{"formula": "layered LiCoO2", "case": "element: Li", "xc": "r2SCAN+U, harmonic", "r2SCAN+U rms vibrational amplitude of Li per Cartesian direction at 298 K [angstrom]": 0.107}